Crystal  Symmetry  Case  Theory  Result
NbWS4  Cm  -  rev-vdW-DF2  density of states within about 0.2 eV of the Fermi level 0.483 states/eV per atom
B19 TiPt  Pmma  on the lattice of MoPt  DFT-PBE  density of states within about 0.2 eV of the Fermi level 0.973 states/eV per atom; mean Fermi velocity 3.381 10⁵ m/s